{"formula": "SnSeTe", "case": "In substituting for Sn in a sheet, 1 in 8", "xc": "r²SCAN+rVV10", "substitutional energy [eV]": -0.26}